DFT results

Formula & System & Method & Remark & Segregation energy at the most favourable site relative to the corresponding bulk RuAl site, negative if bound [eV] \\
\hline
Cu_Al at the Σ7 (321)[1̄11] STGB in CsCl-type RuAl & areal solute density 1.0 atoms/nm² & GGA-PBEsol & not checked against measurements & -0.41 \\